Simulation summary

Q: What does r²SCAN give for Ba4Bi4InTl3 [Cm]?
A: The mean distance between the bismuth site and the 7 closest atoms is 3.388 angstrom.

Q: What does HSE give for BaSr2Bi2 [P-3m1] (on the lattice of BaSr2Sb2)?
A: The mean distance between the bismuth site and the 7 closest atoms is 3.491 angstrom.